Simulation summary

According to PBEsol, AlGaSe3 in Cc has a K0 of 25 GPa.

At the PET-OMat-S (machine-learned potential) level, Pt4CuAgGa2 in Cmmm shows a K0 of 177 GPa.